## the reactant complex of the gas-phase protolysis In(OH)Cl2 + H2O → In(OH)2Cl + HCl, singlet
ωB97M-V//ωB97X-D3(BJ) results
remark: not checked against measurements
H(298 K) − ΣH(free reactants, 298 K): -77.9 kJ mol⁻¹

## a-In–Ga–Zn–O with cation ratio In:Ga:Zn = 1:3:2, O atom (bonded to 1 In and 2 Ga; 3.35 Å from the defect) at an O vacancy (charge 0; the missing O was bonded to 2 In and 2 Zn; nearest metals Zn at 1.4 Å, In at 1.8 Å, Zn at 2.3 Å, In at 3.1 Å and Zn at 3.2 Å)
LAK on r2SCAN geometries results
remark: such values missed their lab check; a learned potential made the glass
electric quadrupole coupling constant C_Q of the O-17 nucleus: -2.28 MHz

## non-crystalline In-Ga oxide of metal composition In:Ga = 1:2, Ga atom (bonded to 4 O; 2.09 Å from the defect) at an O vacancy (charge +2; the missing O was bonded to 3 Ga; nearest metals Ga at 2.1 Å, Ga at 2.4 Å, Ga at 2.5 Å, In at 3.2 Å and Ga at 3.3 Å)
HSE06 on r2SCAN geometries results
remark: such values missed their lab check; a learned potential made the glass
C_Q(⁷¹Ga): 34.7 MHz

## reactant complex of the gas-phase abstraction Rh(cod)Cp + Br → Rh(cyclo[CH2CH2CHCHCH2CHCHCH])Cp + HBr, doublet; cod: 1,5-cyclooctadiene
ωB97M-V//ωB97X-D3(BJ) results
remark: not checked against measurements
H(298 K) − ΣH(free reactants, 298 K): -102.4 kJ mol⁻¹

## Me2Al(OiPr) on bare Pd(111), coverage 0.95 × 10¹⁴ cm⁻², molecular state
r2SCAN+rVV10 results
remark: partly dissociated, with a bond stretched by over 18%
deformation energy of the surface: 0.10 eV
ΔE_def of the adsorbate: 2.55 eV
ΔE_int of the deformed adsorbate and slab: -5.19 eV
non-local van der Waals contribution to the adsorption energy: -0.77 eV

## Pt (Fm-3m), free-standing (111) slab, 0.68 nm thick,, slab of 3 atomic layers, ordered F adlayer (7.5 atoms/nm²) on the top surface, 300 K, transport along [1-21]
RPBE on rescaled PBEsol geometries results
remark: not checked against measurements
ballistic conductance per unit width at E − EF = -0.2 eV: 13.5 G₀/nm
ballistic conductance per unit width at E − EF = -0.1 eV: 14.6 G₀/nm
ballistic conductance per unit width at E − EF = +0.1 eV: 11.7 G₀/nm
ballistic conductance per unit width at E − EF = +0.2 eV: 10.5 G₀/nm

## amorphous SiO2 containing 1.4 free OH per nm², ligand transfer O* + GeF4 → O-GeF3* + F*, which hands F to a top Si atom (originally bonded to 4 O), periodic surface cell, 1.45 nm² in area
rev-vdW-DF2//r2SCAN+rVV10 results
remark: not checked against measurements; a higher saddle may lie on the way; one patch of a glass that a learned potential made; the saddle covers only a later part of the step; the site is in a strained three-membered ring; the surface is metastable, as it has a lower form
activation energy from the adsorbed state: 0.51 eV
transition-state energy vs. reactants at infinite separation: 0.10 eV
maximum energy climb along the reaction path, from any state to a later one: 0.51 eV

## Ru (P63/mmc), substitutional Si-Si pair on Ru sites, 96-site cell, d_pair = 4.69 Å, site-to-site distance 4.69 Å, 2 host neighbors in common
r2SCAN meta-GGA results
relaxation volume difference ΔΩ_rel (pair minus sum of isolated defects): -0.1 Å3
max. displacement of a matrix atom: 0.02 Å
Bader charge on Si (lower of 2 distinct values): 0.33 e
net Bader charge of silicon, the higher of its 2 different values: 0.34 e
nearest Si–Ru separation: 2.64 Å
off-centre shift of silicon relative to its lattice site: 0.01 Å